First-principles data

surface reaction RhH(PF3)4_ads → RhH(PF3)3_ads + PF3_ads on Rh(111) with a H precoverage of 7.6 × 10¹⁴ atoms/cm², periodic surface cell of 1.57 square nanometres | harmonic transition-state theory on r²SCAN+rVV10//rev-vdW-DF2 (remark: the same calculation in rev-vdW-DF2 missed its lab check on clean surfaces' barriers; the slab's lower magnetic state isn't used; may be too fast, as any rise to the separated fragments isn't counted) | log10 of the forward rate constant in s⁻¹ (200 °C): 12.2 | log10 of the forward rate constant in s⁻¹ (300 °C): 12.2 | log10 of the forward rate constant in s⁻¹ (400 °C): 12.3 | log10 of the reaction probability per collision from the gas (300 °C, if the layer doesn't block it): 0.0
the reaction Ti(CH3)2Cp2* → Ti(CH3)Cp2* + CH3* on Si-terminated C54-TiSi2(111) precovered with 3.9 N(CH3)2 per nm², 1.82 nm² cell | harmonic transition-state theory on RPBE//rev-vdW-DF2 (remark: the search may have missed a lower arrangement of the layer; may be too fast, as any rise to the separated fragments isn't counted; the reactant is unbound in this method, so this means little) | log10 of the forward rate constant in s⁻¹ (200 °C): -3.4 | log10 of the forward rate constant in s⁻¹ (300 °C): -0.7 | log10 of the forward rate constant in s⁻¹ (400 °C): 1.1
reaction HI* → H* + I* on Ir(111) precovered with 1.9 (Cp) per nm², periodic surface cell of 1.61 square nanometres | harmonic transition-state theory on rev-vdW-DF2 (remark: this method missed its lab check on clean surfaces' barriers; the layer rearranges into a lower form than its reference; the layer has a lower arrangement that the search missed; counts from the reactant's rearranged layer; the top may be too high, as its layer is in a higher form than the reactant's; the saddle is mainly another motion than the bond's breaking) | log10 of the forward rate constant in s⁻¹ (200 °C): 10.6 | log10 of the forward rate constant in s⁻¹ (300 °C): 10.9 | log10 of the forward rate constant in s⁻¹ (400 °C): 11.1
surface reaction Pt(CH2CHCH2)(ads) + O(ads) → Pt(CH2CCH2)(ads) + OH(ads) on Pt(111) | harmonic transition-state theory on RPBE//rev-vdW-DF2 | log10 of the forward rate constant in s⁻¹ (200 °C, per site at unit coverages): -2.7 | log10 of the forward rate constant in s⁻¹ (300 °C, per site at unit coverages): 0.0 | log10 of the forward rate constant in s⁻¹ (400 °C, per site at unit coverages): 1.9 | log10 of the backward rate constant in s⁻¹ (300 °C, per site at unit coverages): 3.2
surface step Al(C2H5)F2* → AlF2* + C2H5* on Al-terminated ZrAl3(110) with the D0₂₃ structure | harmonic transition-state theory on r²SCAN+rVV10//rev-vdW-DF2 (remark: the same calculation in rev-vdW-DF2 missed its lab check on barriers) | log10 of the forward rate constant in s⁻¹ (200 °C): 7.6 | log10 of the forward rate constant in s⁻¹ (300 °C): 8.5 | log10 of the forward rate constant in s⁻¹ (400 °C): 9.2 | log10 of the backward rate constant in s⁻¹ (300 °C, per site at unit coverages): 12.4 | log10 of the reaction probability per collision from the gas (300 °C): 0.0
reaction Ti(NH3)CpCl2* → Ti(NH3)CpCl* + Cl* on N/Ti-terminated TiN(100) | harmonic transition-state theory on rev-vdW-DF2 (remark: this method missed its lab check on barriers) | log10 of the forward rate constant in s⁻¹ (200 °C): 10.6 | log10 of the forward rate constant in s⁻¹ (300 °C): 10.9 | log10 of the forward rate constant in s⁻¹ (400 °C): 11.2
the reaction HCOOH* → HCO* + OH* on Ru(10-15) precovered with 8.9 O per nm², 1.35 nm² cell | harmonic transition-state theory on rev-vdW-DF2 (remark: this method missed its lab check on clean surfaces' barriers; the barrier may be too high, as the path starts above the reactants' lowest state; the layer rearranges into a higher form than its reference, and a lower one may exist; the search may have missed a lower arrangement of the layer) | log10 of the forward rate constant in s⁻¹ (200 °C): -0.4 | log10 of the forward rate constant in s⁻¹ (300 °C): 1.9 | log10 of the forward rate constant in s⁻¹ (400 °C): 3.5
decomposition of ScBr3* to ScBr2* + Br* over Al/Sc-terminated Al3Sc(111) in the presence of coadsorbed C2H5 (5.2 nm⁻²), periodic surface cell of 1.16 square nanometres | harmonic transition-state theory on r²SCAN+rVV10//rev-vdW-DF2 (remark: the same calculation in rev-vdW-DF2 missed its lab check on clean surfaces' barriers; the layer rearranges into a higher form than its reference, and a lower one may exist; getting through the layer probably has a higher barrier; may be too fast, as any rise to the separated fragments isn't counted) | log10 of the forward rate constant in s⁻¹ (200 °C): 3.2 | log10 of the forward rate constant in s⁻¹ (300 °C): 4.7 | log10 of the forward rate constant in s⁻¹ (400 °C): 5.8 | log10 of the reaction probability per collision from the gas (300 °C, if the layer doesn't block it): -0.5
WOF* → WF* + O* on Si-terminated tetragonal WSi2(112) with 9.6 O/nm² preadsorbed, periodic surface cell of 1.24 square nanometres | harmonic transition-state theory on rev-vdW-DF2 (remark: this method missed its lab check on clean surfaces' barriers; the surface itself rearranges; the layer rearranges into a higher form than its reference, and a lower one may exist; the layer has a lower arrangement that the search missed; the barrier may be too high, as the path starts above the reactants' lowest state; the saddle has no imaginary mode on a rigid slab; the search may have missed a lower arrangement of the layer; may include a further rebuilding of the surface; the barrier may be too low, as DFT didn't follow the whole path) | log10 of the forward rate constant in s⁻¹ (200 °C): -8.6 | log10 of the forward rate constant in s⁻¹ (300 °C): -4.9 | log10 of the forward rate constant in s⁻¹ (400 °C): -2.2
dissociation of adsorbed H2 into 2 H adatoms on Mo(110) with CH2CHCHCH2 preadsorbed at 1.8 nm⁻², periodic surface cell of 1.12 square nanometres | harmonic transition-state theory on r²SCAN+rVV10//rev-vdW-DF2 (remark: the same calculation in rev-vdW-DF2 missed its lab check on clean surfaces' barriers; the layer has a lower arrangement that the search missed) | log10 of the forward rate constant in s⁻¹ (200 °C): 11.8 | log10 of the forward rate constant in s⁻¹ (300 °C): 12.0 | log10 of the forward rate constant in s⁻¹ (400 °C): 12.2 | log10 of the backward rate constant in s⁻¹ (300 °C, per site at unit coverages): 0.9 | log10 of the reaction probability per collision from the gas (300 °C, if the layer doesn't block it): 0.0
the reaction AlH(CH3)2* → AlH(CH3)* + CH3* on Al/Ni-terminated NiAl(110) precovered with 2.4 acac per nm², 1.64 nm² cell, acac: acetylacetonate | harmonic transition-state theory on optB88-vdW//rev-vdW-DF2 (remark: the same calculation in rev-vdW-DF2 missed its lab check on clean surfaces' barriers; an adsorbed state may be short-lived) | log10 of the forward rate constant in s⁻¹ (200 °C): 7.7 | log10 of the forward rate constant in s⁻¹ (300 °C): 8.5 | log10 of the forward rate constant in s⁻¹ (400 °C): 9.0
the reaction Mo(NH3)P(PF3)* → MoP(PF3)* + NH3* on Mo/N-terminated β-Mo2N(001) | harmonic transition-state theory on optB88-vdW//rev-vdW-DF2 (remark: the same calculation in rev-vdW-DF2 missed its lab check on barriers) | log10 of the forward rate constant in s⁻¹ (200 °C): 6.7 | log10 of the forward rate constant in s⁻¹ (300 °C): 8.0 | log10 of the forward rate constant in s⁻¹ (400 °C): 8.8
reaction SiCH3* → CH3* + Si* on Ni-terminated δ-Ni2Si(100) (axes b < a < c) precovered with 2.9 PF3 per nm², periodic surface cell of 1.05 square nanometres | harmonic transition-state theory on rev-vdW-DF2 (remark: this method missed its lab check on clean surfaces' barriers) | log10 of the forward rate constant in s⁻¹ (200 °C): 0.8 | log10 of the forward rate constant in s⁻¹ (300 °C): 3.0 | log10 of the forward rate constant in s⁻¹ (400 °C): 4.5 | log10 of the backward rate constant in s⁻¹ (300 °C, per site at unit coverages): 6.3
the reaction SiHN(C(CH3)(NCH(CH3)2))(CH(CH3)2)* → iPr-amd* + SiH* on Co/Si-terminated CoSi2(110), iPr-amd: N,N'-diisopropylacetamidinate | harmonic transition-state theory on r²SCAN+rVV10//rev-vdW-DF2 (remark: the same calculation in rev-vdW-DF2 missed its lab check on barriers; the barrier may be too low, as DFT didn't follow the whole path) | log10 of the forward rate constant in s⁻¹ (200 °C): 7.8 | log10 of the forward rate constant in s⁻¹ (300 °C): 8.8 | log10 of the forward rate constant in s⁻¹ (400 °C): 9.5 | log10 of the backward rate constant in s⁻¹ (300 °C, per site at unit coverages): 2.0
reaction Co(iPr-dad)2* → Co(iPr-dad)* + iPr-dad* on Co/Si-terminated CoSi(100) precovered with 15.4 Si per nm², 1.56 nm² cell, iPr-dad: 1,4-diisopropyl-1,4-diazabutadiene | harmonic transition-state theory on RPBE//rev-vdW-DF2 (remark: the surface itself rearranges; an adsorbed state may be short-lived; the barrier may be far too high, as the path may not begin at the reactant's lowest pose; the layer is metastable; only an estimate, as no saddle converged) | log10 of the forward rate constant in s⁻¹ (200 °C): 0.6 | log10 of the forward rate constant in s⁻¹ (300 °C): 2.5 | log10 of the forward rate constant in s⁻¹ (400 °C): 3.8
surface reaction SiFN(CH3)2(a) → N(CH3)2(a) + SiF(a) on ZrSi2(021) terminated by Si (cell with c < a < b) | harmonic transition-state theory on r²SCAN+rVV10//rev-vdW-DF2 (remark: the same calculation in rev-vdW-DF2 missed its lab check on barriers) | log10 of the forward rate constant in s⁻¹ (200 °C): 5.8 | log10 of the forward rate constant in s⁻¹ (300 °C): 7.0 | log10 of the forward rate constant in s⁻¹ (400 °C): 7.8 | log10 of the backward rate constant in s⁻¹ (300 °C, per site at unit coverages): 1.3